DFT results

formula	space group	system	theory	result
Bi2AgLiI8	No. 12	-	r²SCAN	directionally averaged hole effective mass (harmonic mean) 1.101 m_e
Al3NPAs	No. 44	Va_N^{0}, 30-atom supercell	HSE06	calculated maximum gap around the Fermi energy 0.442 eV; calculated energy gap between occupied and unoccupied states 0.442 eV; total spin magnetic moment of the cell 0.981 Bohr magnetons; largest local magnetic moment (spin contribution) 0.039 Bohr magnetons